Compound & System & Theory & Remark & E$_{seg}$ relative to a substitutional site in bulk Ru (negative if bound) [eV] \\
\hline
Mo at the Σ13 (31$\bar{4}$0)[0001] STGB in hcp Ru & substituting on the most compressed Ru site, one solute atom per 0.83 nm² & DFT-r2SCAN & this method missed its lab check & -0.15 \\